Calculated properties

Formula; System; Theory; Remark; E_TS(covered) − E_TS(clean), both relative to the gas phase [eV]
Ru(acac)2(CO)2* ⟶ Ru(acac)2(CO)* + CO* over Ru(0001) at a precoverage of 15.7 Zn nm⁻²; 1.59 nm² cell, acac: acetylacetonate; r²SCAN+rVV10//rev-vdW-DF2; "the same calculation in rev-vdW-DF2 missed its lab check on clean surfaces' barriers; it binds differently on the clean surface"; 4.27
the reaction Rh(C2H4)2(acac)* → Rh(C2H4)2* + acac* on Rh(211) precovered with 5.6 Al per nm²; 1.78 nm² cell, acac: acetylacetonate; r²SCAN+rVV10//rev-vdW-DF2; "the same calculation in rev-vdW-DF2 missed its lab check on clean surfaces' barriers; the slab's lower magnetic state isn't used; it binds differently on the clean surface"; -0.09